DFT results

corundum (Al2O3), Zn incorporated on the Al sublattice next to Ga incorporated on the Al sublattice, charge 0, spin 1/2, about C1 symmetry, nucleus: Al with 6 O at 1.85 to 1.96 Å, 1.92 Å from the atom with the most spin / PBEsol on HSE06 geometries (remark: HSE06, which gave the structure, may spread the hole too far) / ²⁷Al nuclear quadrupole coupling constant (NQCC) 2.45 MHz / spin density integrated over the atom's Voronoi cell -0.002 electrons
the reaction Ni(iPr-amd)2(g) + 5 Al(CH3CH(CH2)CH3)3(g) → NiAl3(s) + 2 Al(CH3CH(CH2)CH3)2(iPr-amd)(g) + 11 CH3C(CH2)CH3(g) + 11/2 H2(g), iPr-amd: N,N'-diisopropylacetamidinate / r2SCAN+rVV10//rev-vdW-DF2 (remark: this method missed its lab check, putting depositions too far uphill) / ZPE-uncorrected reaction energy (electronic energies only) 2.45 eV / Gibbs free energy of reaction at 200 °C and 1 bar partial pressure of each gas -7.71 eV / Gibbs free energy of reaction at 300 °C and 1 bar partial pressure of each gas -9.50 eV / Gibbs free energy of reaction at 400 °C and 1 bar partial pressure of each gas -11.30 eV